Simulation summary

We ran PBE+D3(BJ) on MoCrS4 (P-6m2) ((0001) in-plane biaxial strain of -1.2%) and found that its a is 3.050 Å, its c is 12.03 Å, its theoretical density is 4.733 g/cc, its average nearest-neighbour interatomic distance is 2.333 Å, its smallest first-neighbour distance of molybdenum is 2.380 Å and its longest center-to-vertex distance in the Mo coordination polyhedron is 2.380 Å. When In5Sn (C2/m) ((010) in-plane biaxial strain of +1.5%) is calculated with GGA-PBEsol, the a is 16.95 Å, the b is 3.351 Å, the c is 5.667 Å, the theoretical density is 7.378 g/cc, the average nearest-neighbour interatomic distance is 3.281 Å and the smallest first-neighbour distance of indium is 3.280 Å.